Simulation summary

- the aqueous cleavage of the Zn-O bond of Zn(OH)(H2O)2-OZn(OH)(H2O)2 (a cluster model of an oxide of In, Ga, Zn or Sn, such as IGZO or ITO) by HBr, 3 further explicit waters, etchant at 1 mol/L, its parts already together, a path on which the metal first binds the new group: PBE0-D3(BJ)/SMD//B3LYP-D4 (remark: this method missed its lab check; includes the metal's uptake of water; the metal may hold too few waters; forms with a further bridge, which can be much lower, were left out) Gibbs energy of the reactant complex relative to the separated reactants (25 °C) -54.1 kJ/mol, Gibbs energy of the first transition state relative to the separated reactants (Zn-Br forms, 25 °C) -46.5 kJ/mol
- amorphous In-Ga-Zn-O (In:Ga:Zn = 2:3:1), O atom (bonded to 1 In, 1 Ga and 1 Zn; 3.01 Å from the defect) at an O vacancy with one H 3.9 Å away (charge -1; as H on metal; the missing O was bonded to 1 In, 2 Ga and 1 Zn; the metals nearest to the vacant site are Zn at 1.5 Å, Ga at 1.8 Å, Ga at 2.1 Å, Zn at 2.6 Å and In at 3.6 Å): r2SCAN (remark: such values missed their lab check; a learned potential made the glass; metals trap two of the electrons, and in HSE06 such forms are almost never as stable as charge +1; the sign means little, as η is near 1) quadrupole coupling C_Q of ¹⁷O 4.43 MHz, field-gradient asymmetry η 0.91
- cubic Y2O3 in Ia-3, Si on Y's site next to Si on Y's site, charge +1, spin 1/2, on the Y site with 6 O at a mean 2.28 Å and the Y site with 6 O at a mean 2.28 Å, about C1 symmetry, nucleus: O with 4 Y at 2.20 to 2.33 Å, 3.99 Å from the atom with the most spin: r²SCAN on HSE06 geometries (remark: this charge is never the stable one; in a test radical the isotropic part was over 25% off the all-electron value) isotropic ¹⁷O hyperfine coupling a -15.3 MHz, axial ¹⁷O hyperfine coupling b (A∥ = a + 2b) -2.86 MHz
- interstitial-type Cu defect near the boundary of a SiO₂ layer on Si₃N₄, 0.5 Å into the amorphous SiO2 from interface 2, bonded to 2 N + 2 O at charge +2, bonded to 1 N + 1 O + 2 Si at charge -1: r2SCAN (remark: one site in one model; not converged with the cell's size; its depth differs with its charge; the same calculation in HSE06 missed its lab check) effective correlation energy U (charge 0) -0.08 eV
- clean Rh(111), ordered monolayer of the sulfonic acid C4H10O3S (R-SO3H → RSO3* + ½ H2, R = butyl), 3.22 molecules/nm², 1 per cell: rev-vdW-DF2 (remark: this kind of calculation missed its lab check; such tilts were far too large) tilt of the tails from the surface normal 76 degrees
- one Cl atom on free-standing monolayer 1H-MoS₂ with O in place of one S of the upper face, at the penetration transition state: HSE06-D3(BJ) on r²SCAN+rVV10 geometries (remark: bonds of the sheet break open; new bonds form within the sheet) net spin moment 1 μB, computed gap between the filled and empty levels at Γ (in a periodic sheet of 81 atoms) 0.75 eV
- adsorbed Cl atom on Mo₃Si(110) with Si termination, Cl at its most stable site, 1.5 atoms/nm²: rev-vdW-DF2 height of Cl above the clean surface's top atoms 1.79 Å, distance from Cl to the nearest Si 2.25 Å, distance from Cl to the nearest Mo 2.66 Å, Bader charge of Cl -0.66 e
- tetragonal strontium titanium oxide, substitutional Ir on the Ti site (Ir_Ti), total magnetic moment 2 μB for q = +1 and 1 μB for q = 0: HISS + one-dimensional multiphonon theory with HSE06 coupling (remark: depends on the cell's size; may include a distortion of the host itself; from an extrapolated curve; other routes probably dominate; such values missed their lab check badly, and real capture can be far faster) direct multiphonon capture cross-section at 300 K (electron capture at charge +1) 5.6e-18 cm²